Calculated properties

low-density a-InGaZnO$_4$ (ρ = 4.75 g/cm³), Ga atom (neighbours O at 1.79, 1.82, 1.82 and 1.92 Å; nearest metal Zn at 2.94 Å; 2.55 Å from the defect) at interstitial H (charge +1; as a hydroxyl; nearest metals Ga at 2.6 Å, In at 2.8 Å, Ga at 2.9 Å, Zn at 3.0 Å and Zn at 3.4 Å) by r2SCAN ΔSCF (remark: not checked against measurements; a learned potential made the glass; without the cell's charged background, about 0.2 eV higher per unit of positive charge) -> core-level Ga 2p binding-energy shift (relative to its element's mean in the defect-free film) 0.55 eV
amorphous Ga$_2$O$_3$ (a-Ga$_2$O$_3$), Ga atom (neighbours O at 1.87, 2.01, 2.04 and 2.05 Å; H at 1.52 Å; nearest metal Ga at 3.10 Å; 1.52 Å from the defect) at an O vacancy holding two H (charge 0; as two H on metals; the missing O was bonded to 3 Ga; nearest metals Ga at 1.8 Å, Ga at 1.8 Å, Ga at 2.5 Å, Ga at 3.1 Å and Ga at 3.5 Å) by HSE06 ΔSCF on r2SCAN geometries (remark: not checked against measurements; a learned potential made the glass) -> core-level Ga 2p binding-energy shift (relative to its element's mean in the defect-free film) -0.47 eV
amorphous In-Ga-Zn-O (In:Ga:Zn = 2:1:1), Ga atom (with a share of the trapped electrons; neighbours O at 1.85, 1.87 and 1.90 Å; nearest metal In at 2.80 Å; 1.52 Å from the defect) at an O vacancy holding one H (charge -1; as H on metal; the missing O was bonded to 2 In and 1 Ga; nearest metals Ga at 1.5 Å, In at 1.7 Å, In at 2.3 Å, Ga at 3.8 Å and In at 3.9 Å) by LAK ΔSCF on r2SCAN geometries (remark: not checked against measurements; a learned potential made the glass; metals trap two of the electrons, and in HSE06 such forms are almost never as stable as charge +1; without the cell's charged background, about 0.2 eV higher per unit of positive charge) -> core-level Ga 2p binding-energy shift (relative to its element's mean in the defect-free film) -0.34 eV
amorphous Al2O3 on amorphous InGa3Zn2O8, Ga atom (bonded to 4 O at 1.79 to 1.95 Å; 2.2 Å from the defect's centre; 0.4 Å into the amorphous InGa3Zn2O8 from the interface) at an O vacancy with added 2 H (charge +4; 1.1 Å into the amorphous Al2O3 from the interface) in a stack by HSE06 ΔSCF (remark: atoms' shifts narrowly missed their lab check; one small model of the interface; includes a wider rearrangement of the stack; atoms move off their sites; the passivant doesn't stay bonded at the defect) -> core-level Ga 2p binding-energy shift (relative to the same atom without the defect) 1.04 eV
zinc-blende GaAs in F-43m, Ti on Ga's site, charge +1, atom: Ga with 4 As at 2.45 to 2.49 Å, 4.0 Å from the defect by PBEsol ΔSCF on r2SCAN geometries (remark: such values missed their lab check, which had only other elements; one k-point can split like atoms by about 0.3 eV) -> core-level Ga 2p binding-energy shift (relative to the perfect crystal) 0.23 eV
pseudomorphic Al0.25Ga0.75N on GaN(0001), Ga atom (bonded to 3 N at 1.88 Å; 2.0 Å from the defect's centre; 3.5 Å into the GaN from the interface at the N face (000-1) of GaN) at interstitial H (charge +1; 5.4 Å into the GaN from the interface at the N face (000-1) of GaN) in a stack by r2SCAN ΔSCF on HSE06 geometries (remark: atoms' shifts narrowly missed their lab check; one small model of the interface; the alloy is an ordered stand-in) -> core-level Ga 2p binding-energy shift (relative to the same atom without the defect) 1.10 eV
amorphous In-Ga-Zn-O (In:Ga:Zn = 1:3:2), Ga atom (with a share of the trapped electrons; neighbours O at 1.88, 1.89 and 1.95 Å; nearest metal Ga at 2.57 Å; 1.76 Å from the defect) at an O vacancy (charge 0; the missing O was bonded to 2 Ga and 1 Zn; nearest metals Ga at 1.5 Å, Ga at 1.8 Å, Zn at 2.7 Å, Ga at 3.4 Å and Zn at 3.5 Å) by LAK ΔSCF on r2SCAN geometries (remark: not checked against measurements; a learned potential made the glass) -> core-level Ga 2p binding-energy shift (relative to its element's mean in the defect-free film) -0.38 eV
a-InGaO (In:Ga = 1:5), nearest metal to an H on metal at an O vacancy holding one H (charge +1) by HSE06 ΔSCF on r2SCAN geometries (remark: not checked against measurements; a learned potential made the glass; without the cell's charged background, about 0.2 eV higher per unit of positive charge; some sites include a lasting rearrangement of the glass) -> core-level Ga 2p binding-energy shift (relative to its element's mean in the defect-free film, mean over 6 sites where that is Ga) 0.15 eV, core-level Ga 2p binding-energy shift (relative to its element's mean in the defect-free film, lowest of 6 sites where that is Ga) -0.33 eV, core-level Ga 2p binding-energy shift (relative to its element's mean in the defect-free film, highest of 6 sites where that is Ga) 0.52 eV, core-level Ga 2p binding-energy shift (relative to its element's mean in the defect-free film, mean over the 3 sites where it's bonded to 3 O and 1 H) 0.08 eV, core-level Ga 2p binding-energy shift (relative to its element's mean in the defect-free film, mean over the 3 sites where it's bonded to 4 O and 1 H) 0.21 eV
amorphous In-Ga-Zn-O (In:Ga:Zn = 1:2:1), nearest metal to an H on metal at interstitial H (charge -1) by LAK ΔSCF on r2SCAN geometries (remark: not checked against measurements; a learned potential made the glass; without the cell's charged background, about 0.2 eV higher per unit of positive charge; most sites include a lasting rearrangement of the glass; most sites probably have a lower form) -> core-level Ga 2p binding-energy shift (relative to its element's mean in the defect-free film, mean over 5 sites where that is Ga) -0.38 eV, core-level Ga 2p binding-energy shift (relative to its element's mean in the defect-free film, lowest of 5 sites where that is Ga) -0.61 eV, core-level Ga 2p binding-energy shift (relative to its element's mean in the defect-free film, highest of 5 sites where that is Ga) 0.17 eV, core-level Zn 2p binding-energy shift (relative to its element's mean in the defect-free film, mean over 8 sites where that is Zn) -0.05 eV, core-level Zn 2p binding-energy shift (relative to its element's mean in the defect-free film, lowest of 8 sites where that is Zn) -0.47 eV, core-level Zn 2p binding-energy shift (relative to its element's mean in the defect-free film, highest of 8 sites where that is Zn) 0.29 eV
amorphous In-Ga-Zn oxide (In:Ga:Zn = 2:1:2), Ga atom (neighbours O at 1.86, 1.89 and 1.90 Å; H at 1.60 Å; nearest metal Ga at 2.99 Å; 1.6 Å from the defect) at interstitial H (charge -1; as H on metal; nearest metals Ga at 1.6 Å, Ga at 2.1 Å, Zn at 2.9 Å, Ga at 3.2 Å and Ga at 3.2 Å) by LAK ΔSCF on r2SCAN geometries (remark: not checked against measurements; a learned potential made the glass; usually not the lowest form at this charge; without the cell's charged background, about 0.2 eV higher per unit of positive charge) -> core-level Ga 2p binding-energy shift (relative to its element's mean in the defect-free film) -0.05 eV
a-GaZnO (Ga:Zn = 2:1), Ga atom (with a share of the trapped electrons; neighbours O at 1.88, 1.90 and 1.99 Å; nearest metal Ga at 2.40 Å; 3.27 Å from the defect) at an O vacancy holding one H (charge -1; as H on metal; the missing O was bonded to 3 Ga; nearest metals Ga at 1.9 Å, Ga at 1.9 Å, Ga at 2.3 Å, Zn at 3.2 Å and Ga at 3.3 Å) by LAK ΔSCF on r2SCAN geometries (remark: not checked against measurements; a learned potential made the glass; metals trap two of the electrons, and in HSE06 such forms are almost never as stable as charge +1; without the cell's charged background, about 0.2 eV higher per unit of positive charge) -> core-level Ga 2p binding-energy shift (relative to its element's mean in the defect-free film) -0.61 eV
amorphous In-Ga-Zn oxide (In:Ga:Zn = 1:3:6), Ga atom (neighbours O at 1.84, 1.84, 1.86 and 1.90 Å; nearest metal Ga at 3.05 Å), defect-free, quenched sample 3 by LAK ΔSCF on r2SCAN geometries (remark: not checked against measurements; a learned potential made the glass) -> core-level Ga 2p binding-energy shift (relative to its element's mean in the defect-free film) -0.13 eV